DFT results

oxygen vacancy with an added sulfur atom near the interface of amorphous Al2O3 deposited on β-Ga2O3(-201), depth 1.1 Å in β-Ga2O3 (from interface 1) | HSE06 (remark: one site in one model; not checked against measurements) | S binding energy at fixed charge state q = +2 (free-atom reference, positive = bound) 1.38 eV | S binding energy at fixed charge state q = +1 (free-atom reference, positive = bound) 2.22 eV | S binding energy at fixed charge state q = 0 (free-atom reference, positive = bound) 2.54 eV | binding energy (positive if bound) relative to a free S atom (Fermi level at the VBM of β-Ga2O3) 1.38 eV | binding energy (positive if bound) relative to a free S atom (Fermi level at mid-gap of β-Ga2O3) 1.98 eV | binding energy (positive if bound) relative to a free S atom (Fermi level at the CBM of β-Ga2O3) 2.54 eV